Calculated properties

We ran DFT-r2SCAN on zinc-blende MgSe (space group F-43m) (temperature: 300, grain: 20) and found that its lattice thermal conductivity along the most conductive direction at 300 K (BTE, r2SCAN) is 26.87 W/m·K, its κL (avg., isotopically pure, 300 K, r2SCAN-BTE) is 29.83 W/m·K, its r2SCAN BTE 4ph share of heat-carrying phonon scattering at T = 300 K is 15.8 %, its κ-weighted median phonon MFP (r2SCAN, BTE, 300 K) is 89.9 nm, its lattice contribution to the thermal conductivity along a at 300 K (Boltzmann transport, r2SCAN functional) is 26.87 W/m·K and its BTE-calculated b-direction phonon thermal conductivity κph at 300 K in r2SCAN is 26.87 W/m·K.